Computed values

crystal, space group, method, result
SrHgCd₂F₈, #47, DFT-r2SCAN, mean Bader basin volume (Sr) 15.7 Å³; mean Bader basin volume (Hg) 17.3 Å³; mean Bader basin volume (Cd) 14.0 Å³; mean Bader basin volume (F) 13.4 Å³
BiCdO₃, #146, DFT-r2SCAN, mean Bader basin volume (Bi) 15.7 Å³; mean Bader basin volume (Cd) 15.1 Å³; mean Bader basin volume (O) 13.7 Å³
FeCuAl₂, #123, DFT-r2SCAN, resistivity times mean free path along worst axis 13.7 ×10⁻¹⁶ Ω m²
Au2ZnAl6, Immm, DFT-r2SCAN, states at Fermi level with spin-orbit coupling 0.24 per eV per atom
C6H16Cl2N12O, Cmc21, r²SCAN+rVV10 shifted to the HSE06 gap, refractive index at 589 nm (along a) 1.86; refractive index at 589 nm (along b) 1.84; refractive index at 589 nm (along c) 1.58
C10H6BrN3S, P-1, r²SCAN+rVV10, "electrons per atom (filled shells, C 2p) 2.8; band centre from the valence band top (filled shells, C 2p) -5.27 eV; electrons per atom (filled shells, H 1s) 0.7; band centre from the valence band top (filled shells, H 1s) -6.44 eV; electrons per atom (filled shells, N 2p) 3.1; band centre from the valence band top (filled shells, N 2p) -5.29 eV"
Lu3B5O12, Pmna, r²SCAN + SOC, valence spin splitting 0.00 meV; valence spin splitting coefficient α 0.00 eV Å; conduction spin splitting 0.00 meV; conduction spin splitting coefficient α 0.00 eV Å
TiCrMnIr, F-43m, DFT-r2SCAN, theoretical band gap with spin-orbit coupling 0.00 eV
Ca₂IrPdN, #123, DFT-r2SCAN, energy of formation -0.7 eV per atom
Ge2As2Te5, P-3m1, GW (G₀W₀@HSE06), theoretical least direct gap 0.64 eV; quasiparticle weight at valence top 0.77; quasiparticle weight at conduction bottom 0.78; theoretical band gap with spin-orbit coupling 0.43 eV; theoretical least direct gap with spin-orbit coupling 0.49 eV
Ag₂CuPSe₄, #82, DFT-r2SCAN, distance to the next valence band 0.00 eV
Ca₈Fe₅Al₃O₂₀, #1, r²SCAN+U, theoretical band gap 2.5 eV
In₅Te, #65, DFT-r2SCAN, unscreened plasma energy of free electrons 4.99 eV; least unscreened plasma energy over polarisations 4.59 eV; lowest plasmon 11.49 eV; plasmonic quality −ε1/ε2 at 633 nm 0.89; sunlight absorbed by an opaque piece 23 %; daylight through a 10 nm film 13 %
FeGeOSe, #29, r²SCAN+rVV10, nearest neighbours (Fe–O) 1.93 Å; nearest neighbours (Ge–O) 2.01 Å; nearest neighbours (Fe–Se) 2.51 Å
Ta3Mo2B6, Cmmm, DFT-r2SCAN, theoretical band gap with spin-orbit coupling 0.00 eV
KCaCrBr₆, #163, r²SCAN+U+rVV10, nearest neighbours (Cr–Br) 2.53 Å; nearest neighbours (Ca–Br) 2.87 Å; nearest neighbours (K–Br) 3.21 Å
Y₂CoAu, #38, DFT-r2SCAN, volume 22 Å³ per atom
Cs₃ZrOF₅, #107, DFT-HSE06, theoretical least direct gap 6.01 eV; theoretical band gap with spin-orbit coupling 6.00 eV
Pd4PtCu3, Immm, DFT-r2SCAN, plasma frequency 4.20 eV; rms Fermi velocity 3.42 ×10⁵ m/s; resistivity times mean free path 11.4 ×10⁻¹⁶ Ω m²; lowest plasma frequency 3.19 eV; highest plasma frequency 5.11 eV; resistivity times mean free path along best axis 7.94 ×10⁻¹⁶ Ω m²
Y₄Ni₂Ag₅, #10, DFT-r2SCAN, resistivity times mean free path along worst axis 23.2 ×10⁻¹⁶ Ω m²
Hf₈C₂N₃, #12, DFT-r2SCAN, field gradient Vzz (C) 0.53 ×10²¹ V/m²; field gradient's asymmetry (C) 0.61
MgCoP₂O₇, #2, r²SCAN+U, Neel temperature 2.2 K; mean field temperature 7.5 K; Curie Weiss temperature -7.9 K; magnon bandwidth 1.2 meV; fastest magnon speed 0.77 km/s; slowest magnon speed 0.14 km/s
LaCu₂AlGe, #129, DFT-r2SCAN, states at the Fermi level per eV per atom of its element (La 5d) 0.68; states at the Fermi level per eV per atom of its element (La 4f) 0.076; states at the Fermi level per eV per atom of its element (Cu 3d) 0.12; states at the Fermi level per eV per atom of its element (Al 3p) 0.37; states at the Fermi level per eV per atom of its element (Ge 4s) 0.021; states at the Fermi level per eV per atom of its element (Ge 4p) 0.38
HfW2Mn9, R-3m, DFT-r2SCAN, "electrons per atom (filled shells, Hf 5d) 3.3; band centre from the Fermi level (filled shells, Hf 5d) -2.32 eV; electrons per atom (filled shells, W 5d) 5.1; band centre from the Fermi level (filled shells, W 5d) -2.47 eV; electrons per atom (filled shells, Mn 3d) 5.7; band centre from the Fermi level (filled shells, Mn 3d) -2.82 eV"